Lu2SiSe (space group R-3m) / optB88-vdW / density of states within about 0.2 eV of the Fermi level: 0.208 states/eV per atom / mean Fermi velocity: 5.171 10⁵ m/s
CoAs2O6 (space group P-31m) / r²SCAN (remark: not the ground state) / volume: 9.9 Å³ per atom
BaCu2VS4 (space group I222) / HSE06 (remark: doubtful) / calculated band gap: 1.04 eV
BeHgMg2S4 (space group R3m) / HSE06 (remark: without LO-TO splitting) / highest zone-center phonon: 608 cm⁻¹
LiCu3TiTe4 (space group P-43m), +4.5% biaxial strain in the (111) plane, other dimensions held / rSCAN / calculated smallest direct gap: 1.478 eV
La4Co2Zn2BC (space group I4/mmm) / MACE-MPA-0 (machine-learned potential) / volume: 21.3 Å³ per atom
SrLa2S2F4 (space group I4/mmm), +1% biaxial strain in the (001) plane, other dimensions held / HSE06 / mean distance to the nearest neighbour: 2.623 Å / shortest distance from S to its first shell of neighbours: 2.917 Å / longest distance from S to its first shell of neighbours: 3.194 Å
orthorhombic PtSi (space group Pnma) / PBEsol / elastic Debye temperature: 335.7 K
Nb2MoZn (space group P4/mmm) / BEEF-vdW (remark: without LO-TO splitting) / highest zone-center phonon: 246 cm⁻¹
W3MoSO7 (space group Pm) / HSE06+D3(BJ) / electron effective mass: 0.49 electron masses
Mg2Hg4Se5S (space group Cm) / HSE06 / calculated band gap: 1.00 eV
Sn2Se3 (space group P-3m1) / RPA@r2SCAN (remark: doubtful: it includes the strain energy of another functional's geometry) / formation energy: -0.35 eV per atom
ScZrZn2 (space group P4/mmm) / HSE06 / lowest optical phonon at the zone centre (negative if imaginary): 140.6 cm⁻¹
PtNi (space group R-3m), +1% biaxial strain in the (11-20) plane / MEAM (force field) (remark: without LO-TO splitting) / highest zone-center phonon: 220 cm⁻¹
CsKAuP (space group P21/m), at 1 GPa / PBEsol (remark: doubtful) / mean electronic relative permittivity: 7.608 / long-wavelength refractive index (mean over directions): 2.758
In2GaAl2N5 (space group R3m) / r2SCAN+SOC (remark: doubtful: it includes the strain energy of another functional's geometry) / formation energy: -0.70 eV per atom
Cs2AgTaSe4 (space group Fddd) / PET-MAD-S 1.6 (machine-learned potential) / shear modulus (Hill average): 8.39 GPa / Young's modulus (Hill average): 21.34 GPa / highest zone-centre vibration of the computed cell: 278.8 cm⁻¹ / Poisson's ratio (Hill average): 0.272 / longitudinal speed of sound in a polycrystal: 2.301 km/s / transverse speed of sound in a polycrystal: 1.288 km/s
BaPdHgGa (space group R3m) / HSE06 / bulk modulus: 48 GPa
Ag2SnSb (space group Fm-3m) / PBEsol / volume: 21.6 Å³ per atom
ZrS2 (space group R-3m) / DD-PBE0 / calculated band gap: 1.65 eV; vs observed: ZrS2 (phase not stated): band gap 1.7 eV (bulk)
TiRu2In (space group Fm-3m) / TM / formation energy: -0.40 eV per atom
SnPtS2Se2 (space group P-3m1), +1% biaxial strain in the (0001) plane / rVV10 / lowest optical phonon at the zone centre (negative if imaginary): 32.37 cm⁻¹
Sn2SiN4 (space group P2_1/m) / PET-MAD-S 1.6 (machine-learned potential) / volume: 14.5 Å³ per atom
TaSiGe (space group P3_212) / r²SCAN (remark: without LO-TO splitting) / highest zone-center phonon: 362 cm⁻¹